First-principles data

crystal & system & functional & remark & defect level (+1/-1) above EV of germanium [eV] \\
\hline
Ge-Ge + F complex at a regular bond near the nitrided GeO2/Ge(001) interface & 1.1 Å into the Ge from interface 2 & TASK & one site in one model; the passivant doesn't stay bonded at the defect; the same calculation in HSE06 missed its lab check & 0.12 \\